Task: estimate the PET-OMat-S (machine-learned potential) result for LiNaTa2Se6 (Amm2) (remark: doubtful: it relaxed to a cell whose proportions differ from the given one's by over 8%).
Answer: volume 37.7 Å³/atom